Calculated properties

With DFT (r2SCAN), we obtain for Ta3AlC2 (P63/mmc) (at 600 K) a median group velocity vg of the heat carriers in the most thermally resistive direction of 2.1 km s⁻¹ and a median τ of heat-carrying phonons along the direction of lowest κ of 28 ps. With r2SCAN+U, we obtain for monoclinic Cu₂GeNiO₄ (P2/m) (at a temperature of 300 K) a median group velocity vg of the heat carriers in the most thermally resistive direction of 2.5 km s⁻¹ and a median τ of heat-carrying phonons along the direction of lowest κ of 33 ps.